Simulation summary

Task: estimate the HSE06 result for Ag2CdSnSe4 (Pm).
Answer: calculated band gap 0.00 eV